Ba2Nb2O7(100) (space group Cmc2_1, no. 36) (outermost layer Ba2Nb2O7, subsurface Ba2Nb2O7) was studied in r2SCAN, where its outer atoms move out from slab middle (Nb) equals -0.14 Å.